First-principles data

compound & system & theory & remark & result \\
\hline
free-standing θ-Al$_2$O$_3$(001) slab (C2/m) with 6 cation layers & Miller indices referred to a 11.8 × 2.9 × 5.6 Å cell, 2×1 surface cell, 1 H$_2$O adsorbed per 34 Å² cell on each surface & one-shot HSE06 on r2SCAN+rVV10 orbitals and geometries & the same calculation in r2SCAN+rVV10 missed its lab check & surface energy (mean of both faces, relative to the crystal and free H2O at 0 K) 0.79 J/m2; energy change from the bare film (per H2O taken up, negative if favorable) -3.326 eV \\
H/Ge(001)-(2×1) with ε∥ = −1.5% & reaction H* + H* → H2(g) (recombinative desorption; both atoms leave one Ge atom) with both atoms from the first of two neighbouring top atoms that aren't dimerised (GeH-H and GeH-H), in-plane supercell area 2.48 nm² & ωB97M-V//r2SCAN+rVV10 & r2SCAN+rVV10 missed its lab check on barriers & activation barrier 1.83 eV; reverse barrier (from the adsorbed products) 0.65 eV \\
C14 Laves phase BaMg$_2$ & at the r2SCAN equilibrium geometry & PBEsol & - & product ρλ of resistivity and mean free path (constant mean free path, along a) 18.2 ×10⁻¹⁶ Ω m²; product ρλ of resistivity and mean free path (constant mean free path, along c) 48.5 ×10⁻¹⁶ Ω m²; product ρλ of resistivity and mean free path (constant mean free path, from the conductivity's mean over directions) 23.0 ×10⁻¹⁶ Ω m² \\
amorphous SiO$_2$ with 4.1 OH/nm² & pivalic acid adsorbed, in-plane cell area 1.45 nm² & transition-state theory on r2SCAN+rVV10 & not checked against measurements; one patch of a glass that a learned potential made; the slab has a lower form & Arrhenius activation energy of molecular desorption (250 °C) 1.22 eV; log10 of the prefactor of molecular desorption in s⁻¹ (250 °C) 18.7; log10 of the rate constant of molecular desorption in s⁻¹ (150 °C) 4.1; log10 of the rate constant of molecular desorption in s⁻¹ (250 °C) 6.9; log10 of the rate constant of molecular desorption in s⁻¹ (350 °C) 8.8; log10 of the rate constant of molecular desorption in s⁻¹ (450 °C) 10.1 \\
Si(NH$_2$)$_2$F-NHSiH$_3$ (silicon nitride cluster model) + HF$_2$⁻ in water at the first intermediate of Si-N cleavage & no further explicit waters, etchant at 1 mol/L, associative path; at this point: adduct & ωB97M-V/SMD//B3LYP-D4 & - & Si-N Wiberg bond order (bond to the leaving group) 0.59; intrinsic atomic orbital charge on the central Si 1.83 e; intrinsic atomic orbital charge on the leaving N -1.11 e \\
reaction in which OH⁻, accompanied by N(CH$_3$)$_4$⁺, splits the Si–N bond of the silicon nitride model fragment Si(NH$_2$)$_3$-N(SiH$_3$)$_2$ in an aqueous medium & 3 additional explicit water molecules, 1 M preassociated etchant, associative pathway & r2SCAN-D4/SMD//B3LYP-D4 & this method missed its lab check; the change with temperature is unreliable; ωB97M-V's Si-N barriers are far below those from measured etch rates & log10 of the Eyring rate per bond in s⁻¹ (80 °C, 1 mol/L of preassociated etchant) 3.4 \\
amorphous In2O3 & In atom (neighbours O at 2.04, 2.10, 2.13 and 2.25 Å; nearest metal In at 3.13 Å; 3.85 Å from the defect) at an O vacancy (charge +2; the missing O was bonded to 4 In; nearest metals In at 2.1 Å, In at 2.2 Å, In at 2.3 Å, In at 2.7 Å and In at 3.5 Å) & HSE06 on r2SCAN geometries & such values missed their lab check, which had only other elements; a learned potential made the glass; the structure isn't a minimum in HSE06; includes a lasting rearrangement of the glass & quadrupole coupling C_Q of ¹¹⁵In -388 MHz; field-gradient asymmetry η 0.76 \\
amorphous phase of Si$_4$O$_5$N$_2$ & reaction Si-N + HF → Si-F + H-N of one molecule with one Si-N bond, one typical site, r(Si–N) = 1.73 Å, CN of attacked Si = 2 O + 2 N, CN of leaving N = 3 Si, θ(Si–N–Si) = 107°, 129° from the reacting bond & PBE0-D3(BJ) on r2SCAN+rVV10 geometries & the same calculation in r2SCAN+rVV10 missed its lab check on reaction energies; a learned potential made the glass; the attacked bond doesn't fully break & reaction energy (from the free gas and the empty glass, negative if favourable) 0.40 eV \\